Crystal	Space group	Theory	Remark	Semilocal Eg(surface)/Eg(bulk) [%]
SrGaGeH	P3m1	derived from a search for surface states (r²SCAN)	-	74
AgAsO3	R-3	derived from a search for surface states (r²SCAN)	may differ on a face or cut of like energy	100
Ga3BN4	Cm	derived from a search for surface states (r²SCAN)	-	84
BeZnGe2N4	Pmn2_1	derived from a search for surface states (r²SCAN)	-	95